formula & symmetry & system & theory & result \\
\hline
CoNi2Si6 & P-3m1 & (11-20) surface, 5.7 Å film & PBEsol & DOS within ~0.2 eV of E$_{F}$ 0.529 states/eV per atom \\
ordered Zr$_{0.5}$Ti$_{0.5}$SSe & P3m1, trigonal & arsenic at the sulfur position (next to 3 Ti), 1/8 substitution & r2SCAN+D3(BJ) & cell parameter a 3.623 Å; lattice constant c 11.72 Å; average distance from the dopant site to its 3 nearest neighbors 2.539 Å; relative change in volume per atom -0.620 % \\